Q: What does DFT-r2SCAN give for the 13 O atoms (those within 4 Å of the defect) at an O vacancy (charge +2; the missing O was bonded to 1 In and 2 Ga; nearest metals Ga at 1.8 Å, In at 2.1 Å, Ga at 2.6 Å, Ga at 3.2 Å and In at 3.3 Å) in amorphous oxide of In and Ga in the atomic ratio 1:2 (remark: not checked against measurements; a learned potential made the glass; includes a lasting rearrangement of the glass; without the cell's charged background, about 0.2 eV higher per unit of positive charge)?
A: The average initial-state O 1s core-level binding energy shift relative to the same atoms in the defect-free structure is 0.21 eV.

Task: estimate the DFT-r2SCAN result for the 16 non-hydroxyl O atoms (those within 4 Å of the defect) at interstitial H (charge +1; as a hydroxyl; nearest metals Ga at 2.3 Å, Zn at 2.4 Å, Zn at 2.8 Å, Ga at 3.0 Å and Ga at 3.3 Å) in amorphous oxide of Ga and Zn in the atomic ratio 5:1 (remark: not checked against measurements; a learned potential made the glass; without the cell's charged background, about 0.2 eV higher per unit of positive charge).
Answer: average initial-state O 1s core-level binding energy shift relative to the same atoms in the defect-free structure 0.22 eV

Task: estimate the DFT-r2SCAN result for the 9 non-hydroxyl O atoms (those within 4 Å of the defect) at interstitial H (charge +1; as a hydroxyl; nearest metals Zn at 2.5 Å, Zn at 2.6 Å, Ga at 3.3 Å, Zn at 3.4 Å and In at 3.4 Å) in amorphous InGaZnO4 of low density (5.24 g/cm³) (remark: not checked against measurements; a learned potential made the glass; includes a lasting rearrangement of the glass; without the cell's charged background, about 0.2 eV higher per unit of positive charge).
Answer: average initial-state O 1s core-level binding energy shift relative to the same atoms in the defect-free structure -0.07 eV

Q: What does DFT-r2SCAN give for the 11 O atoms (those within 4 Å of the defect) at an O vacancy holding one H (charge +1; as H on metal; the missing O was bonded to 2 In and 1 Ga; nearest metals Ga at 1.9 Å, In at 2.1 Å, In at 2.2 Å, In at 3.4 Å and In at 3.6 Å) in amorphous oxide of In and Ga in the atomic ratio 2:1 (remark: not checked against measurements; a learned potential made the glass; without the cell's charged background, about 0.2 eV higher per unit of positive charge)?
A: The average initial-state O 1s core-level binding energy shift relative to the same atoms in the defect-free structure is 0.17 eV.

Task: estimate the DFT-r2SCAN result for the 12 O atoms (those within 4 Å of the defect) at an O vacancy (charge 0; the missing O was bonded to 1 In and 2 Ga; nearest metals Ga at 1.8 Å, In at 1.8 Å, Ga at 2.8 Å, Ga at 3.3 Å and Zn at 3.3 Å) in a-In–Ga–Zn–O with cation ratio In:Ga:Zn = 1:3:2 (remark: not checked against measurements; a learned potential made the glass).
Answer: average initial-state O 1s core-level binding energy shift relative to the same atoms in the defect-free structure -0.30 eV

Task: estimate the DFT-r2SCAN result for the 102 O atoms in a-In–Ga–Zn–O with cation ratio In:Ga:Zn = 2:3:1 (defect-free, melt-quenched sample 3) (remark: not checked against measurements; a learned potential made the glass).
Answer: mean initial-state ΔEB(O 1s) for the 4 sites with 3 In + 1 Zn coordination (zero at the mean of all O sites) -0.09 eV, mean initial-state ΔEB(O 1s) for the 23 sites with 1 In + 2 Ga coordination (zero at the mean of all O sites) -0.06 eV, mean deviation of the initial-state 1s binding energy from the all-oxygen average for the 3 oxygen atoms bonded to 1 In, 2 Ga and 1 Zn 0.62 eV, mean initial-state ΔEB(O 1s) for the 4 sites with 1 In + 3 Ga coordination (zero at the mean of all O sites) 0.37 eV, mean deviation of the initial-state 1s binding energy from the all-oxygen average for the 9 oxygen atoms bonded to 1 In, 1 Ga and 1 Zn -0.20 eV and mean deviation of the initial-state 1s binding energy from the all-oxygen average for the 4 oxygen atoms bonded to 1 In, 1 Ga and 2 Zn 0.17 eV

Q: What does DFT-r2SCAN give for the 15 O atoms (those within 4 Å of the defect) at an O vacancy holding two H (charge 0; as two H on metals; the missing O was bonded to 2 In and 2 Zn; nearest metals Zn at 2.1 Å, In at 2.3 Å, In at 2.5 Å, In at 3.0 Å and Zn at 3.3 Å) in amorphous oxide of In and Zn in the atomic ratio 2:1 (remark: not checked against measurements; a learned potential made the glass; includes a lasting rearrangement of the glass)?
A: The average initial-state O 1s core-level binding energy shift relative to the same atoms in the defect-free structure is -0.06 eV.

Q: What does DFT-r2SCAN give for the 17 O atoms (those within 4 Å of the defect) at an O vacancy with one H 2.4 Å away (charge -1; as H on metal; the missing O was bonded to 1 In and 3 Zn; the metals nearest to the vacant site are In at 1.7 Å, Zn at 1.8 Å, Zn at 2.0 Å, Zn at 2.3 Å and In at 3.3 Å) in amorphous oxide of In and Zn in the atomic ratio 1:3 (remark: not checked against measurements; a learned potential made the glass; it may ionize in a larger cell; metals trap two of the electrons, and in HSE06 such forms are almost never as stable as charge +1; without the cell's charged background, about 0.2 eV higher per unit of positive charge)?
A: The average initial-state O 1s core-level binding energy shift relative to the same atoms in the defect-free structure is -0.09 eV.

Task: estimate the DFT-r2SCAN result for the 10 O atoms (those within 4 Å of the defect) at interstitial H (charge -1; as H on metal; nearest metals Zn at 1.7 Å, Zn at 1.9 Å, In at 2.3 Å, Zn at 2.5 Å and Zn at 3.1 Å) in amorphous In-Ga-Zn oxide (In:Ga:Zn = 5:1:6) (remark: not checked against measurements; a learned potential made the glass; usually not the lowest form at this charge; includes a lasting rearrangement of the glass; without the cell's charged background, about 0.2 eV higher per unit of positive charge).
Answer: average initial-state O 1s core-level binding energy shift relative to the same atoms in the defect-free structure 0.08 eV

Task: estimate the DFT-r2SCAN result for the 12 non-hydroxyl O atoms (those within 4 Å of the defect) at interstitial H (charge -1; as a hydroxyl; nearest metals Zn at 2.3 Å, Zn at 2.5 Å, Zn at 2.5 Å, Zn at 2.6 Å and Ga at 2.9 Å) in a-In–Ga–Zn–O with cation ratio In:Ga:Zn = 1:1:4 (remark: not checked against measurements; a learned potential made the glass; it may ionize in a larger cell; metals trap two of the electrons, and in HSE06 such forms are almost never as stable as charge +1; includes a lasting rearrangement of the glass; without the cell's charged background, about 0.2 eV higher per unit of positive charge).
Answer: average initial-state O 1s core-level binding energy shift relative to the same atoms in the defect-free structure -0.11 eV

Task: estimate the DFT-r2SCAN result for the 13 non-hydroxyl O atoms (those within 4 Å of the defect) at interstitial H (charge +1; as a hydroxyl; nearest metals Ga at 2.4 Å, In at 2.7 Å, Ga at 3.0 Å, Zn at 3.1 Å and Ga at 3.4 Å) in a-In–Ga–Zn–O with cation ratio In:Ga:Zn = 1:4:1 (remark: not checked against measurements; a learned potential made the glass; without the cell's charged background, about 0.2 eV higher per unit of positive charge).
Answer: average initial-state O 1s core-level binding energy shift relative to the same atoms in the defect-free structure 0.15 eV

Task: estimate the DFT-r2SCAN result for the 12 non-hydroxyl O atoms (those within 4 Å of the defect) at interstitial H (charge +1; as a hydroxyl; nearest metals Zn at 2.5 Å, Ga at 2.5 Å, Ga at 2.5 Å, Ga at 2.6 Å and Zn at 2.8 Å) in amorphous Ga-Zn oxide (Ga:Zn = 1:1) (remark: not checked against measurements; a learned potential made the glass; includes a lasting rearrangement of the glass; without the cell's charged background, about 0.2 eV higher per unit of positive charge).
Answer: average initial-state O 1s core-level binding energy shift relative to the same atoms in the defect-free structure -0.04 eV

Q: What does DFT-r2SCAN give for the 11 non-hydroxyl O atoms (those within 4 Å of the defect) at interstitial H (charge +1; as a hydroxyl; nearest metals In at 2.5 Å, In at 2.6 Å, In at 2.7 Å, In at 2.8 Å and Zn at 2.9 Å) in amorphous oxide of In and Zn in the atomic ratio 5:1 (remark: not checked against measurements; a learned potential made the glass; without the cell's charged background, about 0.2 eV higher per unit of positive charge)?
A: The average initial-state O 1s core-level binding energy shift relative to the same atoms in the defect-free structure is 0.09 eV.

Task: estimate the DFT-r2SCAN result for the 12 O atoms (those within 4 Å of the defect) at interstitial H (charge -1; as H on metal; nearest metals In at 1.9 Å, In at 2.0 Å, In at 2.8 Å, In at 3.0 Å and In at 3.3 Å) in amorphous form of In2O3 (remark: not checked against measurements; a learned potential made the glass; usually not the lowest form at this charge; without the cell's charged background, about 0.2 eV higher per unit of positive charge).
Answer: average initial-state O 1s core-level binding energy shift relative to the same atoms in the defect-free structure -0.12 eV

Task: estimate the DFT-r2SCAN result for the 10 O atoms (those within 4 Å of the defect) at interstitial H (charge -1; as H on metal; nearest metals In at 2.0 Å, In at 2.0 Å, Zn at 2.6 Å, Zn at 3.0 Å and Ga at 3.2 Å) in amorphous In-Ga-Zn oxide (In:Ga:Zn = 5:1:3) (remark: not checked against measurements; a learned potential made the glass; usually not the lowest form at this charge; without the cell's charged background, about 0.2 eV higher per unit of positive charge).
Answer: average initial-state O 1s core-level binding energy shift relative to the same atoms in the defect-free structure -0.09 eV

Q: What does PBEsol on HSE06 geometries give for the model's 48 O atoms bonded to three Al in the amorphous Al2O3 in a stack of a-Al2O3/a-In3GaZn2O8 stack (remark: atoms' shifts narrowly missed their lab check; one small model of the interface)?
A: The mean initial-state O 1s binding energy shift relative to the average in the amorphous Al2O3 interior is 0.04 eV, the min. initial-state O 1s CLS (vs. a-Al2O3 interior average) is -1.05 eV and the highest O 1s core-level BE shift excluding final-state effects, referenced to the mean line inside the amorphous Al2O3 is 0.78 eV.

Q: What does DFT-r2SCAN give for the 12 O atoms (those within 4 Å of the defect) at interstitial H (charge -1; as H on metal; nearest metals Ga at 1.6 Å, Zn at 2.2 Å, Zn at 2.6 Å, Ga at 3.1 Å and Ga at 3.2 Å) in a-In–Ga–Zn–O with cation ratio In:Ga:Zn = 1:2:1 (remark: not checked against measurements; a learned potential made the glass; usually not the lowest form at this charge; includes a lasting rearrangement of the glass; without the cell's charged background, about 0.2 eV higher per unit of positive charge)?
A: The average initial-state O 1s core-level binding energy shift relative to the same atoms in the defect-free structure is -0.19 eV.

Q: What does DFT-r2SCAN give for the 12 O atoms (those within 4 Å of the defect) at an O vacancy (charge +2; the missing O was bonded to 2 Ga and 1 Zn; nearest metals Zn at 2.4 Å, Ga at 2.5 Å, Ga at 2.8 Å, Ga at 2.9 Å and Zn at 3.3 Å) in amorphous oxide of Ga and Zn in the atomic ratio 2:1 (remark: not checked against measurements; a learned potential made the glass; without the cell's charged background, about 0.2 eV higher per unit of positive charge)?
A: The average initial-state O 1s core-level binding energy shift relative to the same atoms in the defect-free structure is 0.08 eV.

Task: estimate the DFT-r2SCAN result for the 12 O atoms (those within 4 Å of the defect) at an O vacancy (charge +2; the missing O was bonded to 3 Ga; nearest metals Ga at 2.2 Å, Ga at 2.3 Å, Ga at 2.3 Å, Ga at 3.4 Å and In at 3.4 Å) in amorphous In-Ga oxide (In:Ga = 1:5) (remark: not checked against measurements; a learned potential made the glass; without the cell's charged background, about 0.2 eV higher per unit of positive charge).
Answer: average initial-state O 1s core-level binding energy shift relative to the same atoms in the defect-free structure 0.42 eV

Task: estimate the DFT-r2SCAN result for the 11 O atoms (those within 4 Å of the defect) at interstitial H (charge -1; as H on metal; nearest metals Zn at 1.6 Å, Zn at 1.7 Å, Zn at 3.2 Å, Zn at 3.2 Å and Zn at 3.2 Å) in amorphous oxide of In and Zn in the atomic ratio 1:2 (remark: not checked against measurements; a learned potential made the glass; usually not the lowest form at this charge; without the cell's charged background, about 0.2 eV higher per unit of positive charge).
Answer: average initial-state O 1s core-level binding energy shift relative to the same atoms in the defect-free structure -0.15 eV

Task: estimate the DFT-r2SCAN result for the 11 O atoms (those within 4 Å of the defect) at an O vacancy holding one H (charge +1; as H on metal; the missing O was bonded to 3 In and 1 Zn; nearest metals In at 2.0 Å, In at 2.1 Å, Zn at 2.5 Å, In at 2.6 Å and Zn at 3.2 Å) in a-In–Ga–Zn–O with cation ratio In:Ga:Zn = 2:1:3 (remark: not checked against measurements; a learned potential made the glass; without the cell's charged background, about 0.2 eV higher per unit of positive charge).
Answer: average initial-state O 1s core-level binding energy shift relative to the same atoms in the defect-free structure 0.22 eV

Task: estimate the DFT-r2SCAN result for the 14 O atoms (those within 4 Å of the defect) at an O vacancy holding one H (charge -1; as H on metal; the missing O was bonded to 1 Ga and 2 Zn; nearest metals Zn at 1.6 Å, Ga at 1.7 Å, Zn at 2.1 Å, Zn at 3.2 Å and Ga at 3.3 Å) in a-In–Ga–Zn–O with cation ratio In:Ga:Zn = 1:1:2 (remark: not checked against measurements; a learned potential made the glass; it may ionize in a larger cell; metals trap two of the electrons, and in HSE06 such forms are almost never as stable as charge +1; without the cell's charged background, about 0.2 eV higher per unit of positive charge).
Answer: average initial-state O 1s core-level binding energy shift relative to the same atoms in the defect-free structure -0.13 eV